Computed values

## the aqueous equilibrium [TeO(OH)2(H2O)] + H4SiO4 ⇌ [Te(H3SiO4)(OH)3] + H2O, ligand, in any protonation state: silicate
ωB97M-V/SMD//B3LYP-D4 with no outer waters results
remark: not checked against measurements, and ωB97M-V/SMD's mean absolute error on binding constants is 9.3 log units
decimal logarithm of the equilibrium constant K at 25 °C: 0.7
standard reaction free energy ΔG° at 25 °C: -4.0 kJ/mol

## reaction [WO$_{3}$(H$_{3}$SiO$_{4}$)]⁻(aq) + H$_{4}$SiO$_{4}$(aq) ⇌ [WO$_{2}$(H$_{3}$SiO$_{4}$)$_{2}$(OH)]⁻(aq), ligand, in any protonation state: silicate
ωB97M-V/C-PCM//B3LYP-D4 with no outer waters results
remark: not checked against measurements, and ωB97M-V/SMD's mean absolute error on binding constants is 9.3 log units
decimal logarithm of the equilibrium constant K at 25 °C: 2.3

## aqueous complexation of [Hf(OH)$_{2}$(H$_{2}$O)$_{6}$]²⁺ by C$_{10}$H$_{16}$N$_{2}$O$_{8}$ yielding [Hf(C$_{10}$H$_{14}$N$_{2}$O$_{8}$)(H$_{2}$O)$_{2}$]²⁺ + 6 H$_{2}$O, ligand, in any protonation state: ethylenediaminetetraacetate
PBE0-D3(BJ)/SMD//B3LYP-D4 with no outer waters results
remark: not checked against measurements, and ωB97M-V/SMD's mean absolute error on binding constants is 9.3 log units
decimal logarithm of the equilibrium constant K at 25 °C: 22.9

## ligand-exchange equilibrium [Hf(C$_{5}$H$_{7}$O$_{2}$)(OH)$_{3}$(H$_{2}$O)] + C$_{5}$H$_{8}$O$_{2}$ ⇌ [Hf(C$_{5}$H$_{7}$O$_{2}$)$_{2}$(OH)$_{2}$(H$_{2}$O)] + H$_{2}$O in water, ligand, in any protonation state: acetylacetonate
ωB97M-V/SMD//B3LYP-D4 with no outer waters results
remark: not checked against measurements, and ωB97M-V/SMD's mean absolute error on binding constants is 9.3 log units
decimal logarithm of the equilibrium constant K at 25 °C: 3.0
standard reaction free energy ΔG° at 25 °C: -17.1 kJ/mol

## ligand substitution in aqueous medium ([Zr(OH)$_{4}$(H$_{2}$O)$_{2}$] + C$_{4}$H$_{6}$O$_{4}$ ⇄ [Zr(C$_{4}$H$_{4}$O$_{4}$)(OH)$_{2}$(H$_{2}$O)$_{2}$] + 2 H$_{2}$O), ligand, in any protonation state: succinate
ωB97M-V/C-PCM//B3LYP-D4 with no outer waters results
remark: not checked against measurements, and ωB97M-V/SMD's mean absolute error on binding constants is 9.3 log units
decimal logarithm of the equilibrium constant K at 25 °C: 5.6

## the aqueous equilibrium [Zr(OH)4(H2O)2] + C8H6O4 ⇌ [Zr(C8H4O4)(OH)2(H2O)3] + H2O, ligand, in any protonation state: phthalate
r2SCAN-D4/SMD//B3LYP-D4 with 12 explicit outer waters results
remark: not checked against measurements, and ωB97M-V/SMD's mean absolute error on binding constants is 2.5 log units
decimal logarithm of the equilibrium constant K at 25 °C: 7.5

## the aqueous equilibrium [TiO(OH)4]²⁻ + C2H5NO2 ⇌ [TiO(C2H3NO2)(OH)2]²⁻ + 2 H2O, ligand, in any protonation state: acetohydroxamate
PBE0-D3(BJ)/SMD//B3LYP-D4 with 12 explicit outer waters results
remark: not checked against measurements, and ωB97M-V/SMD's mean absolute error on binding constants is 2.5 log units
decimal logarithm of the equilibrium constant K at 25 °C: 7.4

## ligand-exchange equilibrium [Hf(OH)$_{4}$(H$_{2}$O)$_{2}$] + C$_{7}$H$_{6}$O$_{3}$ ⇌ [Hf(C$_{7}$H$_{4}$O$_{3}$)(OH)$_{2}$(H$_{2}$O)$_{3}$] + H$_{2}$O in water, ligand, in any protonation state: salicylate
ωB97M-V/SMD//B3LYP-D4 with no outer waters results
remark: not checked against measurements, and ωB97M-V/SMD's mean absolute error on binding constants is 9.3 log units
decimal logarithm of the equilibrium constant K at 25 °C: 4.9
standard reaction free energy ΔG° at 25 °C: -28.2 kJ/mol

## reaction [TeO(OH)$_{5}$]⁻(aq) + C$_{4}$H$_{6}$O$_{6}$(aq) ⇌ [Te(C$_{4}$H$_{3}$O$_{6}$)(OH)$_{4}$]⁻(aq) + 2 H$_{2}$O, ligand, in any protonation state: L-tartrate
PBE0-D3(BJ)/SMD//B3LYP-D4 with 12 explicit outer waters results
remark: not checked against measurements, and ωB97M-V/SMD's mean absolute error on binding constants is 2.5 log units
decimal logarithm of the equilibrium constant K at 25 °C: 7.3

## ligand substitution in aqueous medium ([TaO(OH)$_{3}$(H$_{2}$O)$_{2}$] + C$_{6}$H$_{13}$NO$_{4}$ ⇄ [Ta(C$_{6}$H$_{10}$NO$_{4}$)(OH)$_{2}$(H$_{2}$O)] + 3 H$_{2}$O), ligand, in any protonation state: bicinate
r2SCAN-D4/SMD//B3LYP-D4 with 12 explicit outer waters results
remark: not checked against measurements, and ωB97M-V/SMD's mean absolute error on binding constants is 2.5 log units
decimal logarithm of the equilibrium constant K at 25 °C: 6.6

## aqueous equilibrium [Sb(OH)3] + Br⁻ + H⁺ ⇌ [SbBr(OH)2(H2O)]
DLPNO-CCSD(T)/CBS//B3LYP-D4 plus ωB97M-V/SMD solvation with no outer waters and a literature proton hydration energy results
remark: not checked against measurements, and ωB97M-V/SMD's mean absolute error on binding constants is 9.3 log units
decimal logarithm of the equilibrium constant K at 25 °C: 4.0